First-principles data

Task: estimate the transition-state theory with Eckart tunneling on PW6B95-D3(BJ)//ωB97X-D3(BJ) result for the gas-phase protolysis Ni(tmeda)Cl2 + HI → Ni(tmeda)ClI + HCl (tmeda: tetramethylethylenediamine) (remark: the same calculation in ωB97M-V missed its lab check on rates).
Answer: log10 of the rate constant in cm³ molecule⁻¹ s⁻¹ (100 °C, high-pressure limit) -12.6, log10 of the rate constant in cm³ molecule⁻¹ s⁻¹ (200 °C, high-pressure limit) -12.9, log10 of the rate constant in cm³ molecule⁻¹ s⁻¹ (300 °C, high-pressure limit) -13.1 and log10 of the rate constant in cm³ molecule⁻¹ s⁻¹ (400 °C, high-pressure limit) -13.1